First-principles data

r2SCAN run on Ca5MnPb3 (P63/mcm) finished: magnetic moment per atom = 0.00 μ_B/atom
r²SCAN+rVV10 run on ordered CdTe0.75Se0.25 (Pmm2) finished: single-crystal elastic constant C11 = 67.9 GPa, single-crystal elastic constant C12 = 27.6 GPa, single-crystal elastic constant C13 = 39.5 GPa, single-crystal elastic constant C22 = 68.3 GPa, single-crystal elastic constant C23 = 39.6 GPa, single-crystal elastic constant C33 = 55.0 GPa
r2SCAN run on La4Pd12Al (Im-3m) finished: average volume per atom = 18.7 Å^3/atom
r²SCAN+U run on potassium neptunium tungsten oxide K2NpW3O12 (R-3m) finished: convex hull distance ΔE_hull = 67 meV/atom, calculated density = 5.94 g/cm³
r²SCAN+rVV10 run on PtBr4 (platinum(IV) bromide) (P2/c) finished: theoretical minimum direct band gap = 1.15 eV, theoretical band-gap energy (incl. SOC) = 1.01 eV
r2SCAN run on SrSbS3 (Pnma) finished: mean Bader atomic volume of strontium = 18.4 Å³, mean Bader atomic volume of antimony = 18.0 Å³, mean Bader atomic volume of sulfur = 26.8 Å³
r2SCAN run on intermetallic LaPd3Pt2 (P6/mmm) finished: L* value = 83, CIE a* = 0.00, b* = 3, chroma in the CIE L*a*b* colour space = 3
r²SCAN+rVV10 run on RbTlMnSe2 (C2/m) finished: DOS effective mass m_d* of the conduction band = 1.6 m0, effective density of states in the conduction band at 300 K = 5.3e+19 per cm³, energy distance to the next-lowest conduction band with the same spin orientation = 0.54 eV, hole eff. mass = 2.9 m0, hole DOS mass m_dh = 5.3 m0, effective density of states at the valence band edge at 300 K = 3e+20 per cm³
r2SCAN run on intermetallic Sr2Zn4In3Sn (P-4m2) finished: volume-normalized absorption cross section of a small nanosphere in water (400–700 nm) = 14 μm²/μm³, volume-normalized absorption cross section of a small nanosphere in water (700–1350 nm) = 6.8 μm²/μm³
r2SCAN run on La3RhPd2InSn2 (Amm2) finished: unscreened Drude plasma energy = 2.89 eV, lowest principal unscreened plasma frequency = 2.63 eV, position of the lowest plasmon resonance = 12.80 eV, α_s (opaque sample) = 48 %, visible light transmittance of a 10 nm film = 27 %, width of the energy range where the principal components of Re ε differ in sign = 0.00 eV
r2SCAN run on cesium rubidium lead fluoride CsRb2Pb2F7 (C2/m) finished: electron band mass = 0.77 m0
r2SCAN run on GaP (P42/mnm) finished: principal EFG component V_zz at the Ga site = 2.89 ×10²¹ V/m², η_Q(Ga) = 0.23, Ga quadrupolar coupling constant C_Q (absolute value) = 11.9 MHz, highest Ga NQR frequency = 6.02 MHz, principal EFG component V_zz at the P site = 0.102 ×10²¹ V/m², η_Q(P) = 0.06